Calculated properties

At the r2SCAN meta-GGA level, Cs3CdBr5 (space group I4/mcm) (on the lattice of Cs3ZnBr5) shows an electron effective mass m* of 0.49 m0. At the PBEsol+D3(BJ)-ATM level, rock-salt MgS (space group Fm3̄m, cubic) (at 5 GPa) shows a calculated minimum direct energy gap of 4.400 eV. According to DFT (PBE), F₂HfN₂Zr (space group P4̄m2, tetragonal) has a calculated minimum direct energy gap of 3.593 eV. According to DFT-LDA, AuFe₂Mn (space group Pmm2, orthorhombic) (remark: not the ground state; doubtful: it includes the strain energy of another functional's geometry) has a formation energy of 0.30 eV/atom.